DFT results

formula & system & theory & remark & result \\
\hline
an O vacancy with Mg in place of Hf beside it near the interface of amorphous HfO2 on amorphous SiO2 & 1.2 Å into the amorphous HfO2 from interface 1 & r2SCAN & one site in one model; a metastable level in HSE06; the glass itself may hold the carrier; a nearby site is lower; a lower state of another sort isn't counted; the same calculation in HSE06 missed its lab check & (0/-1) charge transition level above the a-HfO2 VBM 4.41 eV; (-1/-2) charge transition level above the a-HfO2 VBM 3.82 eV \\
near-interfacial O_i defect in an a-HfO2/a-Al2O3 stack & in amorphous Al2O3, 1.7 Å away from interface 1, relaxed coordination 2 × Al + 1 × Hf in charge state +2 and 3 × Al in charge state -2 & HSE06 & one site in one model; the glass itself may hold the carrier; the defect moves or rebonds away from this site; its depth differs with its charge; this method missed its lab check & (+2/+1) charge transition level above the a-HfO2 VBM 0.94 eV; thermodynamic transition level (+2/+1), energy below the conduction band minimum of amorphous HfO2 4.61 eV; (+2/+1) charge transition level above the a-Al2O3 VBM 1.03 eV; thermodynamic transition level (+2/+1), energy below the conduction band minimum of amorphous Al2O3 4.41 eV \\
near-interfacial C_i defect in an a-HfO2/a-InGaZn4O7 stack & d = 0.4 Å into a-HfO2 (interface 2), coordination 3 O for charge +4 and 2 O + 1 Zn for charge +2 & HSE06 & one site in one model; one charge is only metastable; not converged with the cell's size; its depth differs with its charge; this method missed its lab check & (+4/+2) charge transition level above the a-HfO2 VBM 3.15 eV; thermodynamic transition level (+4/+2), energy below the conduction band minimum of amorphous HfO2 2.40 eV \\